Computed values

MnPd$_{5}$ (space group C2/m) was studied in OFR2 (remark: not the ground state), where its total magnetic moment per atom equals 0.84 μ_B/atom.
A (001)-oriented slab of Cr$_{2}$ZrS$_{4}$ (with a thickness of about 11 Å, orientation given in the ordered crystal's own axes) was studied in DFT (PBEsol), where its total magnetic moment per atom equals 0.85 μ_B/atom.